When an O atom (bonded to 2 In and 2 Zn; 2.45 Å from the defect) at an O vacancy holding one H (charge -1; as H on metal; the missing O was bonded to 4 In; nearest metals In at 2.0 Å, In at 2.0 Å, In at 2.5 Å, In at 2.5 Å and Zn at 3.4 Å) in amorphous oxide with a metal composition of In:Ga:Zn = 10:1:1 is calculated with r²SCAN (remark: such values missed their lab check; a learned potential made the glass; it may ionize in a larger cell; metals trap two of the electrons, and in HSE06 such forms are almost never as stable as charge +1), the ¹⁷O QCC (C_Q) is -2.16 MHz and the asymmetry parameter η of the electric field gradient tensor is 0.47.
We ran PBEsol + harmonic transition-state theory on rescaled r2SCAN geometries and vibrations on Br hopping between interstitial positions in rhodium silicide (RhSi) in Pnma (resting configuration: Br substituting for Si, displaced Si atom pushed off its site, minimum-diffusivity direction [100]) (remark: not checked against measurements; the lowest interstitial has a host atom off its site, which may take a high barrier to reach; the small cell strains the interstitial, raising its energy; the small cell strains the saddle, raising its energy; a lower path may have been missed; most of the impurity would be trapped at vacancies, so a measured diffusivity would be lower) and found that its log10 diffusivity (m²/s, T = 100 °C) is -37.5, its log10 diffusivity (m²/s, T = 400 °C) is -23.9, its log10 diffusivity (m²/s, T = 800 °C) is -17.6, its apparent activation energy of the diffusion coefficient at 400 °C is 2.26 eV and its log10 D0 (D0 in m²/s, T = 400 °C) is -7.0.
We ran harmonic transition-state theory on RPBE//rev-vdW-DF2 on the reaction Rh(MeCp)(chd)* → Rh(chd)* + (MeCp)* on Rh(211) precovered with 1.7 (MeCp) per nm² (1.78 nm² cell, chd: 1,3-cyclohexadiene) (remark: an adsorbed state may be short-lived; the layer has a lower arrangement that the search missed; the barrier may be far too high, as the top wasn't joined to the reactant; no saddle, as the path falls straight to the products; may be too fast, as any rise to the separated fragments isn't counted; the reactant is unbound in this method, so this means little) and found that its base-10 logarithm of the forward reaction rate constant in s⁻¹ at 200 °C is 0.4, its base-10 logarithm of the forward reaction rate constant in s⁻¹ at 300 °C is 2.5 and its base-10 logarithm of the forward reaction rate constant in s⁻¹ at 400 °C is 4.0.
When CO adsorbed on the bare (111) surface of Ge in a (2×2) adatom plus rest-atom reconstruction (undissociated, 0.60 molecules/nm²) is calculated with r2SCAN+rVV10 (remark: at best metastable, as a reacted form is lower in r2SCAN+rVV10), the total Bader charge summed over the adsorbate atoms, net of nuclear charge is -0.04 e and the adsorbate-induced shift of the vacuum level is 0.00 eV.
When one triplet O2 molecule in a-TiSi2O6 (at one cell's bottleneck, in a ring of 1 Ti, 7 Si and 8 O atoms, centred 1.69 Å from the nearest atom of the undisturbed glass, closest contact O to O 2.51 Å) is calculated with transition-state theory on r2SCAN+rVV10 (remark: not checked against measurements; a learned potential made the glass; the search can miss sites where the gas takes an electron or reacts; uncertain by an order of magnitude or more; a real film may be far more permeable), the base-10 logarithm of the gas permeability of that cell in mol/(m·s·Pa) at 25 °C in the dilute limit is -26.3, the base-10 logarithm of the gas permeability of that cell in mol/(m·s·Pa) at 200 °C in the dilute limit is -22.3, the base-10 logarithm of the gas permeability of that cell in mol/(m·s·Pa) at 400 °C in the dilute limit is -20.2 and the base-10 logarithm of the gas permeability of that cell in mol/(m·s·Pa) at 900 °C in the dilute limit is -18.0.
We ran HSE on the Ti–Y complex (Ti_Hf–Y_Zr) in ordered Hf0.5Zr0.5O2 in Pc (polar orthorhombic phase, Hf and Zr in alternate (001) planes, charge 0, spin 1/2, about C1 symmetry, nucleus: Ti with 7 O at 1.93 to 2.29 Å, part of the defect, 2.03 Å from the atom with the most spin) (remark: transition-metal guests' couplings missed their lab check; a lower, rearranged state exists; the orbital term is left out, and may be large) and found that its axial component of the ⁴⁷Ti hyperfine tensor, (A∥ − a_iso)/2 is -0.32 MHz.
We ran harmonic transition-state theory on RPBE//rev-vdW-DF2 on the reaction AlHCl* → AlCl* + H* on Al/Cu-terminated θ-CuAl2(101) and found that its base-10 logarithm of the forward reaction rate constant in s⁻¹ at 200 °C is 10.7, its base-10 logarithm of the forward reaction rate constant in s⁻¹ at 300 °C is 11.2, its base-10 logarithm of the forward reaction rate constant in s⁻¹ at 400 °C is 11.5 and its 300 °C reverse rate constant per site at unit coverages, log10(k/s⁻¹) is 8.8.
We ran PBEsol ΔSCF on r2SCAN+rVV10 geometries on a C atom (in C4H10Al; bonded to 3 H and C; C-C 1.54 Å) of reacted AlEt3 (split into C4H10Al (on Al and N) and C2H5 (on Al)) on pristine AlN(10-10) (1.08 nm⁻² coverage) (remark: not checked against measurements; other products may be lower) and found that its C 1s CLS (zero at C attached to 3 H and C in gas-phase AlEt3) is -0.04 eV.
We ran PBEsol on r2SCAN geometries on cobalt on a titanium site at a coherent twin boundary on (111) passing through the cation plane in titanium mononitride (TiN) in Fm-3m (remark: not checked against measurements) and found that its segregation energy at the site closest to the fault plane (negative = bound) is 0.334 eV and its ΔE_seg (most favorable site near the fault, negative = segregation favored) is 0.006 eV.
We ran TASK on r2SCAN geometries on InAs (F-43m) with Hg replacing 3.12% of the In atoms (5.6×10²⁰ cm⁻³) (regular array of uncharged dopant atoms, r2SCAN+rVV10-optimized cell of the undoped host, spin-orbit effects omitted) (remark: the same calculation in HSE06 missed its lab check) and found that its calculated bandgap shift upon doping, measured between the host-like band edges is -0.081 eV.
We ran r2SCAN+rVV10//rev-vdW-DF2 on MoO2Cl2 adsorbed on Si-terminated tetragonal MoSi2(112) precovered with 4.0 N(CH3)2 per nm² (1.24 nm² cell) (remark: the same calculation in rev-vdW-DF2 missed its lab check on clean surfaces; the surface itself rearranges; it may split as it lands) and found that its chemisorption or physisorption energy (negative if bound) is -3.26 eV.
When gaseous Ga(EtCp) (name: (ethylcyclopentadienyl)gallium) is calculated with G0W0@ωB97X-D3(BJ)//ωB97X-D3(BJ) (remark: not checked against measurements), the ionisation energy of occupied level 2, counted from the highest, degenerate levels grouped is 8.7 eV, the ionisation energy of occupied level 3, counted from the highest, degenerate levels grouped is 8.9 eV, the ionisation energy of occupied level 4, counted from the highest, degenerate levels grouped is 12.1 eV, the ionisation energy of occupied level 5, counted from the highest, degenerate levels grouped is 12.2 eV, the ionisation energy of occupied level 6, counted from the highest, degenerate levels grouped is 13.2 eV and the ionisation energy of occupied level 7, counted from the highest, degenerate levels grouped is 13.5 eV.
When the band of the Hf-Cl stretch of Cl bonded to Hf (the lower in wavenumber of 2 such; one mode per cell) at the reacting site after the step Si-O-H* + HfCl4 → Si-O-HfCl3* + HCl (earlier: SiCl4 binds at O-H and loses Cl as HCl, then H2O replaces the grafted group's Cl with OH, releasing HCl (three times)) on α-cristobalite SiO2(101) with 4.9 single silanols per nm² (1.6 nm² cell) is calculated with GGA-PBEsol (remark: not checked against measurements; the product may have lower forms; less sure, as it couples to atoms that were held; rough, from few k-points), the infrared band strength per cell, summed over the two in-plane axes is 8.7 km/mol.
When Mn on Ga's site next to Zn on Ga's site in wurtzite GaN in P63mc (in its lowest form at each charge) is calculated with DD-r2SCAN (remark: not checked against measurements), the relaxation volume for q = +1, EF at the VBM is 0.3 Å^3, the Ω_rel for q = +1 with EF at the conduction-band minimum is 6.4 Å^3, the formation energy shift per percent of tensile biaxial (001) strain, q = +1, at EF = EV is -39 meV/% and the slope of defect formation energy vs. tensile strain, uniaxial stress along [100], charge +1, Fermi level at the valence band edge is -13 meV/%.
When tetragonal (P42/nmc) HfO2 with Y on 3.12% of the cation sites and V on 3.12% of the cation sites (stress-free, one quasi-random Hf30YVO64 cell) is calculated with r²SCAN (remark: the same calculation in r2SCAN+rVV10 missed its lab check; the tetragonal cell is distorted, and is tetragonal only on average), the relative energy with respect to the ferroelectric Pca2_1 phase is 33.6 meV per formula unit.
We ran r2SCAN+rVV10//rev-vdW-DF2 on the reaction Sc(acac)3* → Sc(acac)2* + acac* on Al/Sc-terminated Al3Sc(111) precovered with 15.3 Al per nm² (2.03 nm² cell, acac: acetylacetonate) (remark: the same calculation in rev-vdW-DF2 missed its lab check on clean surfaces' barriers; the surface itself rearranges; an adsorbed state may be short-lived; the barrier may be far too high, as the path may not begin at the reactant's lowest pose; DFT didn't follow the whole path) and found that its energy barrier for the surface reaction from the adsorbed initial state is 0.64 eV.
We ran LAK on r2SCAN geometries on an O atom (bonded to 2 In and 1 Zn; 2.91 Å from the defect) at an O vacancy (charge 0; the missing O was bonded to 3 In; nearest metals In at 1.7 Å, In at 1.9 Å, In at 2.0 Å, In at 3.6 Å and Zn at 3.7 Å) in amorphous oxide with a metal composition of In:Ga:Zn = 3:1:1 (remark: such values missed their lab check; a learned potential made the glass) and found that its ¹⁷O QCC (C_Q) is -4.62 MHz.
When a Co-on-Zr substitution in monoclinic zirconium oxide in P21/c (charge 0, spin 5/2, about C1 symmetry, nucleus: Zr with 7 O at 2.05 to 2.26 Å, 3.8 Å from the atom with the most spin) is calculated with HSE (remark: hardly checked against measurements for such a metal; the isotropic part is numerically unsure by about 3 MHz; the isotropic part lacks core polarization), the ⁹¹Zr hyperfine interaction tensor eigenvalue closest to zero is -3.22 MHz, the ⁹¹Zr hyperfine interaction tensor eigenvalue of second-largest magnitude is -3.34 MHz and the A(⁹¹Zr) principal value (largest in magnitude) is -5.08 MHz.
We ran r²SCAN on In on N's site in Ta4N3 in I4/mmm (vacancy-ordered rock-salt structure, the lowest of the inequivalent sites) (remark: not checked against measurements; the ideal crystal is unstable in this method) and found that its dissolution energy of In with bulk In and N2 as reference states is 10.47 eV.
We ran r2SCAN with HSE06 band edges on a Ce-on-Si substitution in ordered Ge0.25Si0.75 in P-4m2 (at the 2g position of the ordered alloy, a site surrounded by 2 Si and 2 Ge atoms at 2.38 Å on average) (remark: a charge may not be stable; this method missed its lab check on levels) and found that its zero-phonon energy for hole capture at a centre of charge 0 is 0.51 eV, its lattice reorganization energy λ (h⁺ capture, initial q = 0) is 0.36 eV, its mean phonon energy Eph for capture of a hole by the 0 charge state is 12 meV, its lower bound on the electron–phonon coupling strength (Huang–Rhys S) for hole capture at defect charge 0 is 28.6 and its ΔEb (classical, nonradiative hole capture, q = 0) is 0.02 eV.
We ran rev-vdW-DF2 on r2SCAN+rVV10 geometries on the reaction Ta-O + HBr → Ta-Br + H-O of one molecule with one Ta-O bond in a-Ta2O5 (for one representative 1.93 Å Ta–O bond, attacked Ta coordinated by 5 O, leaving O by 2 Ta, Ta–O–Ta angle 135°) (remark: not checked against measurements; a learned potential made the glass; other bonds change too; the search is unsure in glasses with a metal; includes a lasting rearrangement of the glass) and found that its energy of the pre-reaction complex relative to the gas-phase molecule and the bare glass is 2.78 eV.
We ran rev-vdW-DF2 with HSE06 band edges on an Ag-on-Ga substitution in luzonite-type Ga0.75Al0.25As (chemically ordered alloy, elemental reservoirs (Δμi = 0 for all species)) (remark: not checked against measurements) and found that its defect formation energy E^f for a mid-gap Fermi level is 2.09 eV and its preferred defect charge q with the electron chemical potential at mid-gap is -1 e.
We ran r²SCAN on complex of one oxygen vacancy and 2 chlorine atoms near the a-SiO2/a-InGaZnO4 interface (a-InGaZnO4 side of interface 1, d = 1.3 Å) (remark: one site in one model; a lower structure may be missing; its depth differs with its charge; not checked against measurements) and found that its E_reaction (passivation, Cl2 reservoir) at EF = E_midgap of amorphous InGaZnO4, negative for exothermic is 0.04 eV and its passivation energy by reaction with 2 HCl molecules and release of H2, negative if exothermic, Fermi level at midgap of amorphous InGaZnO4 is 1.98 eV.
When the reaction Ru(C2H5)Cp(CO)2* → Ru(CH3CH)Cp(CO)2* + H* on C2H5-precovered Ru(0001) (5.0 nm⁻²) (cell cross-section 1.59 nm^2) is calculated with rev-vdW-DF2 (remark: the layer rearranges into a higher form than its reference, and a lower one may exist; the search may have missed a lower arrangement of the layer), the transition-state C–H bond length for the bond being broken is 1.50 angstrom, the magnitude of the imaginary frequency at the transition state in the rigid-slab approximation is 566 cm-1, the q_Bader(ads) at the TS is -0.97 e and the ZPE correction to Ea,fwd is -0.15 eV.